First-principles data

At the HSE06 level, MgCdTe2 in P-4m2 (on the lattice of MgMnTe2) shows a computed minimum direct band gap of 2.547 eV. At the MACE-MPA-0 (machine-learned potential) level, NbHf₂TiO₈ in Cmmm shows a bulk modulus of 197 GPa.